Ga2Se5 (space group C2/c) | DFT-r2SCAN | energy separation to the next band at the valence band maximum 0.00 eV | smallest separation ΔE_min to the next band for near-edge hole states 0.00 eV | abs(Ev↑ − Ev↓) 0.00 eV
wurtzite indium(III) phosphide | a calculation of effective masses (r2SCAN on HSE06's structure, without spin-orbit coupling) | energy separation to the next band at the valence band maximum 0.00 eV
ordered Mg0.75Zn0.25S (space group P-43m) | a calculation of effective masses (r2SCAN on HSE06's structure, without spin-orbit coupling) | energy separation to the next band at the valence band maximum 0.00 eV